Calculated properties

Task: estimate the HSE06 on r2SCAN geometries result for a Ga atom (bonded to 4 O; 2.82 Å from the defect) at an O vacancy holding one H (charge -1; as H on metal; the missing O was bonded to 1 In, 1 Ga and 2 Zn; nearest metals Ga at 1.7 Å, Zn at 2.0 Å, Zn at 2.4 Å, In at 3.1 Å and Ga at 3.2 Å) in InGaZnO4 (amorphous) (remark: such values missed their lab check; a learned potential made the glass; it may ionize in a larger cell; metals trap two of the electrons, and in HSE06 such forms are almost never as stable as charge +1).
Answer: quadrupole coupling C_Q of ⁷¹Ga -17.5 MHz